Computed values

* NbP [I41md], (110) surface, 8.2 Å film: DFT-PBE vacuum work function 3.95 eV
* ZrHf2Se3Te3 [Cm, monoclinic]: r2SCAN+rVV10 density of states within about 0.4 eV of the Fermi energy 0.167 states/eV per atom
* ordered Si0.375Ge0.625 [P-43m, cubic]: PET-OMat-S (machine-learned potential) Voigt–Reuss–Hill shear modulus 50.69 GPa, polycrystalline Young's modulus (Hill) 122.1 GPa, ΔE_mix vs. Fd-3m Si and Fd-3m Ge 22.04 meV per atom, VRH Poisson's ratio 0.204, Vickers hardness H_V from an empirical formula 7.654 GPa, aggregate compressional wave velocity V_P 5.734 km/s
* MgCdO2 [P-4m2]: SCAN volume 13.8 Å3/atom
* Ge3C2S2 [P3, trigonal]: BLYP (remark: doubtful: the cell's symmetry or starting geometry may have kept it from a lower structure) density of states within about 0.4 eV of the Fermi energy 0.193 states/eV per atom
* paraelectric SbSI [Pnma, orthorhombic], Si_Sb defect, 1 of 8 replaced: r2SCAN+rVV10 net μ_spin per cell 1 μB, max. atomic spin moment m_s 0.264 μB
* α-Fe, (111) facet, film 8.9 angstroms in thickness: PBE+rVV10L density of states within about 0.2 eV of the Fermi energy 1.222 states/eV per atom, spin polarisation near the Fermi level 12.52 %, max. atomic spin moment m_s 2.745 μB
* SnPb2SSe2 [P3m1, trigonal], (11-20) facet, film 8.6 angstroms in thickness: PW91 calculated VBM–CBM gap 1.00 eV
* FeMnTe2 [P-3m1, trigonal], (10-10) facet, film 3.6 angstroms in thickness: DFT (LDA) vacuum work function 4.71 eV
* ordered Hf0.5Zr0.5O2 [Pc, monoclinic], (010) facet, film 5.0 angstroms in thickness: PBE+rVV10L calculated VBM–CBM gap 3.43 eV
* ordered Cd0.5Zn0.5S [R3m, rhombohedral], (11-20) facet, film 4.0 angstroms in thickness: DFT (LDA) CBM depth below vacuum 3.92 eV
* ordered AlP0.5As0.5 [R3m, rhombohedral], (11-20) facet, film 9.9 angstroms in thickness: DFT (LDA) surface formation energy 0.97 J m-2